Simulation summary

Calculations on W4Mo4Cr in Fmmm with SG4 yield a density of states within about 0.2 eV of the Fermi level of 0.601 states/eV per atom.

Calculations on a two-dimensional (2D) nanosheet of MoO2Cl2 with HSEsol yield a computed widest gap near the Fermi level of 3.613 eV and a computed gap between filled and empty levels of 3.613 eV.

With HSE06, we obtain for the (10-10) PdNiSn2 surface in P-3m1 (13.9 Å thick) (remark: doubtful) a work function of 4.20 eV.

Calculations on La4In3 in R-3 with HSEsol yield a computed band gap of 0.00 eV.

Calculations on a sheet of Zr2Se3Te in C2/m (2 layers) with r2SCAN yield an ionization potential of 5.30 eV.

Calculations on a sheet of Hf4ZrS5Se5 in Cm (2 layers) with HSE06+D3 yield a mean distance to the nearest neighbour of 2.577 Å, a height between the outermost atoms of 9.214 Å and a mean spacing of the layers of 6.194 Å.

Calculations on BaSr2TeS2 in Cc with r2SCAN yield a computed band gap of 2.33 eV.

With HSE06, we obtain for a neutral copper-on-indium antisite defect (Cu_In) in Pd4Cu3In2 in C2/m (supercell of 36 atoms) a density of states within about 0.4 eV of the Fermi level of 0.296 states/eV per atom.

With r2SCAN, we obtain for Sc4CP2 in Pbam a volume of 17.9 Å³ per atom.

Calculations on Pu4Sb3P in Pm-3m with PET-OMat-S (machine-learned potential) yield a volume of 28.8 Å³ per atom.

Calculations on Ga substituting for Hg in NiHgF6 in R-3 (1 in 4) with WC (remark: doubtful: it includes the strain energy of another functional's geometry) yield a substitution energy of -3.97 eV.

With mBEEF, we obtain for a lithium atom occupying a chromium lattice site (Li_Cr) in Fr2CrSe2 in Ibam (on 1 of 6 sublattice sites) a density of states within about 0.4 eV of the Fermi level of 0.296 states/eV per atom, a spin polarisation near the Fermi level of 100 %, a net spin moment of the cell of 19 μB and a largest spin moment on one atom of 3.734 μB.